Simulation summary

monoclinic Ca3MgB8O16 in Pc
functional: r²SCAN
net magnetic moment μ: 0.00 μB/atom

tetragonal Mg7CrS8 (magnesium chromium sulfide) in I4/mmm
functional: r²SCAN
remark: the magnetic order is undecided
net magnetic moment μ: 0.25 μB/atom

monoclinic Te5S in C2
functional: r²SCAN+rVV10
elastic shear modulus: 13 GPa
elastic modulus: 33 GPa

MgTi2N3 in P-3m1, spin-orbit: if heavy
functional: phonons alone in r²SCAN, at 300 K
intrinsic (phonon-limited) resistivity ρ at 300 K: 70.38 micro-ohm cm
r2SCAN electron mean free path at 300 K, including any spin-orbit correction: 2.3 nm

rhombohedral BeAl2C2 (beryllium aluminum carbide) in R3m
functional: r²SCAN
formation energy per atom: -0.20 eV per atom

KBaCu2Sb2 in Pnnm
functional: r²SCAN+rVV10
formation energy per atom: -0.56 eV per atom

NH6AsO4 in I-42d
functional: an optimally tuned hybrid (PBE-based, with a spin-orbit correction)
computed direct–fundamental bandgap difference (optimally tuned hybrid functional): 0.12 eV

rhombohedral Ga2SiS in R3m
functional: r²SCAN
D_calc: 3.79 g/cc
formation energy ΔE_cp relative to the most competing phases: 146 meV/atom
crystal binding energy relative to isolated atoms: 3.57 eV per atom
electronic density of states at the Fermi level N(E_F): 0.12 per eV per atom

hexagonal Mg2W3O8 (magnesium tungsten oxide) in P6_3mc
functional: HSE
formation energy per atom: -2.25 eV per atom

Y3GeS2 in P3112
functional: r²SCAN
computed energy band gap: 0.00 eV

RhIrWO6 in P321
functional: r²SCAN+U with the gap of HSE06, with independent particles
film extinction coefficient at 365 nm: 1.83
n_film(365 nm): 3.44

orthorhombic GdMn2O5
functional: r²SCAN
elastic shear modulus: 89 GPa
elastic modulus: 228 GPa

cubic Lu3YO6 (lutetium yttrium oxide) in Ia-3
functional: r²SCAN
D_calc: 8.34 g/cc
formation energy ΔE_cp relative to the most competing phases: 1 meV/atom
crystal binding energy relative to isolated atoms: 7.28 eV per atom

tetragonal BiOCl(001) surface in P4/ncc
functional: r²SCAN+rVV10
specific surface energy: 0.09 J m⁻²

monoclinic YSb3Se6 in P2_1/c
functional: r²SCAN
elastic shear modulus: 7 GPa
elastic modulus: 18 GPa

tetragonal Ir5SiB2 in I4/mcm
functional: GGA-PBEsol
formation energy per atom: -0.04 eV per atom